DFT results

Within r²SCAN, monoclinic (P21/c) Hf0.5Zr0.5O2 with Al on 6.25% of the cation sites and compensating vacancies on 1.56% of the O sites (clamped to the polar phase's (111) plane at -1% biaxial strain, in its own lowest orientation, one quasi-random Hf15Zr15Al2O63 cell) (remark: not checked against measurements; the monoclinic phase is strongly distorted) is found to have a film energy relative to the polar orthorhombic phase (Pca2_1) film of -11.3 meV per formula unit.